Computed values

r²SCAN+rVV10 gives tetragonal WO₃ (P4/nmm, #129) a VRH shear modulus G of 100.8 GPa, a VRH-averaged elastic modulus E of 254.9 GPa, an elastic tensor component C11 of 358.6 GPa, an elastic tensor component C12 of 203.5 GPa, an elastic tensor component C13 of 95.03 GPa and an elastic tensor component C33 of 216.9 GPa.
MACE-MPA-0 (machine-learned potential) gives Sn₂GeSiO₈ (I4̄, #82) a VRH shear modulus G of 48.82 GPa, a VRH-averaged elastic modulus E of 135.0 GPa, an elastic tensor component C11 of 358.8 GPa, an elastic tensor component C12 of 202.7 GPa, an elastic tensor component C13 of 131.9 GPa and an elastic tensor component C33 of 196.8 GPa.
SevenNet-0 (machine-learned potential) gives S (P3121) (remark: doubtful: it relaxed to a cell whose proportions differ from the given one's by over 8%) a VRH shear modulus G of 1.78 GPa, a VRH-averaged elastic modulus E of 4.53 GPa, an elastic tensor component C11 of 2.73 GPa, an elastic tensor component C12 of 1.43 GPa, an elastic tensor component C13 of 0.94 GPa and an elastic tensor component C33 of 30.31 GPa. Experimentally, S (Fddd) has a Young's modulus of 19.5 GPa. Experimentally, S (amorphous, glassy) has a shear modulus of 2.1 GPa (273 K).
DFT-PBEsol predicts that B2 CoAl (Pm-3m) has a VRH shear modulus G of 118.9 GPa, a VRH-averaged elastic modulus E of 296.3 GPa, an elastic tensor component C11 of 303.9 GPa, an elastic tensor component C12 of 139.7 GPa and an elastic tensor component C44 of 152.4 GPa. Measurements on it find a Young's modulus of 294 GPa (B2).
CHGNet 0.3.0 (machine-learned potential) predicts that B2 ScAg has a VRH shear modulus G of 5.51 GPa, a VRH-averaged elastic modulus E of 16.05 GPa, an elastic tensor component C11 of 65.44 GPa, an elastic tensor component C12 of 62.46 GPa, an elastic tensor component C44 of 12.12 GPa and a Hill-averaged Poisson ratio of 0.458.
Stillinger-Weber (force field) predicts that Zn7S4Se3 (R3m) has a VRH shear modulus G of 31.23 GPa, a VRH-averaged elastic modulus E of 83.31 GPa, an elastic tensor component C11 of 124.4 GPa, an elastic tensor component C12 of 62.96 GPa, an elastic tensor component C13 of 60.16 GPa and an elastic tensor component C33 of 136.7 GPa.
DFT (r2SCAN) gives zincblende ScN a VRH shear modulus G of 46.78 GPa, a VRH-averaged elastic modulus E of 127.0 GPa, an elastic tensor component C11 of 179.5 GPa, an elastic tensor component C12 of 131.8 GPa and an elastic tensor component C44 of 73.34 GPa.
PET-OMat-S (machine-learned potential) gives Cr₄GaTlC₂ (P6̄m2, #187) a VRH shear modulus G of 81.80 GPa, a VRH-averaged elastic modulus E of 202.8 GPa, an elastic tensor component C11 of 231.1 GPa, an elastic tensor component C12 of 72.64 GPa, an elastic tensor component C13 of 78.31 GPa and an elastic tensor component C33 of 248.8 GPa.